formula & system & method & nearest-neighbor Ar-S distance (charge state 0) [angstrom] \\
\hline
2H-molybdenum(IV) sulfide & Ar$_{\mathrm{i}}$ defect & r2SCAN+rVV10 & 2.66 \\